{"formula": "Sc4Ru3Ag", "sg": "P4/mmm", "xc": "r²SCAN", "reflectivity for light of wavelength 450 nm [%]": 39, "reflectivity for light of wavelength 550 nm [%]": 46, "reflectivity for light of wavelength 633 nm [%]": 55, "reflectivity for light of wavelength 650 nm [%]": 56}